DFT results

RaBa16Bi7In7UO48 (P1); r2SCANh; computed band gap 1.7 eV
KSc(CO3)2 (R-3, No. 148); r²SCAN; net moment 0.0 μB/atom
Hg3Cd2Be5Te10 (I-42d, No. 122); r2SCAN+rVV10; net moment 0.0 μB/atom
Ga3AsTe3 (R3m, No. 160); r2SCAN+rVV10; net moment 0.0 μB/atom
ZnBeSe2 (Pna21, No. 33); HSE; computed least direct gap 3.64 eV; computed band gap with spin-orbit coupling 3.50 eV
LiSr2Mg2AlN4 (P21/c); HSE; computed least direct gap 3.03 eV; computed band gap with spin-orbit coupling 3.03 eV
MoSi2-type Au2Al (110); GGA-PBEsol; work function 4.8 eV
CsAsS3 (Immm, No. 71); r2SCAN+rVV10; volume 30 Å³/atom
Cu2GaAlO4 (Pbcn, No. 60), N substitutional on O; the study of a defect (r2SCAN, against HSE06's band edges, with one trapped carrier's self-interaction removed); defect's formation energy in mid-gap, under the growth that favours it 3.00 eV
V4Fe2Pt3 (I4/mmm, No. 139); r²SCAN (remark: the magnetic order is undecided); net moment 0.5 μB/atom
lithium permanganate (001) (C2/m, No. 12); r2SCAN+rVV10; semilocal ionisation energy 8.77 eV; semilocal electron affinity 7.06 eV
KSn2I4Br (001) (Cmcm, No. 63); r²SCAN; surface energy 0.1 J/m2
Fe4Co (I4/mmm), (102) surface; r²SCAN; surface energy 2.7 J/m2
Cu16Cd7PtSi8Te8S24 (111) (Cm, No. 8); r²SCAN; surface energy 0.4 J/m2
CdPt3O6 (Cmmm, No. 65); r²SCAN; density 11.23 g/cm³; energy above competing phases -60 meV/atom; cohesive energy 4.35 eV/atom
calcite-type gallium borate; HSE06 with spin-orbit coupling where it matters, at 300 K; density-of-states mass of the electrons in HSE06 0.67 mₑ
Sc3Zr2Ni5Sn5 (Imm2, No. 44); r²SCAN; volume 19 Å³/atom
InWO3 (Pm-3m); r²SCAN; density 9.17 g/cm³; energy above competing phases 212 meV/atom; cohesive energy 5.45 eV/atom; states at Fermi level 0.22 per eV per atom
GeSi4H2 (P-3m1, No. 164), start: r²SCAN; G₀W₀@r2SCAN; least direct gap by G0W0 from r2SCAN 1.82 eV; excess of the least direct gap over the band gap by G0W0 from r2SCAN 0.17 eV
RbLaSi2Te2O12 (0001) (P312, No. 149); band alignment in G0W0 (on r2SCAN's bands); ionisation energy by G0W0 at the most stable face 6.78 eV; electron affinity by G0W0 at the most stable face 0.18 eV
Nb20C15O4 (P2/m, No. 10); r²SCAN; density 7.36 g/cm³; energy above competing phases 111 meV/atom; cohesive energy 7.43 eV/atom; states at Fermi level 0.30 per eV per atom
2H-tantalum(IV) sulfide; r2SCAN+rVV10; density 6.96 g/cm³; energy above competing phases -12 meV/atom; states at Fermi level 0.56 per eV per atom; vs observed: density 6.86 g/cm³ (hexagonal)
Ba7CuNb16O48 (P1, No. 1); r2SCANh; computed band gap 3.1 eV
Cs4HgBr3 (P4/mmm); r2SCAN+rVV10; shear modulus 8 GPa; Young's modulus 21 GPa
PbGeS4 (P21/c); HSE06 with spin-orbit coupling; excess of the least direct gap over the band gap by HSE06 with spin-orbit coupling 0.09 eV; narrowing of HSE06's band gap by spin-orbit coupling 0.43 eV
CsCo6Ge8 (P6/mmm); r²SCAN; density 6.46 g/cm³; energy above competing phases 93 meV/atom; cohesive energy 4.04 eV/atom; states at Fermi level 0.78 per eV per atom
KTlIn2Ta3WO12 (1-10) (P-1, No. 2); r²SCAN; surface energy 1.0 J/m2
V2Mn (P-3m1); r²SCAN; energy of formation -0.1 eV/atom
TlBa2F5 (Cm, No. 8); r2SCAN+rVV10; energy of formation -3.6 eV/atom
In2Sn7Te10 (P4/mmm, No. 123); r2SCAN+rVV10; energy of formation -0.2 eV/atom
γ-CuI (F-43m), Te on I's site; the study of a defect (r2SCAN, along one configuration coordinate); room-temperature width of the acceptor's emission band 0.13 eV
CoPdPt2 (P4/mmm), (102) surface; RPBE (remark: on (102), nearest to Co); barrier to splitting gaseous O2 in RPBE 0.13 eV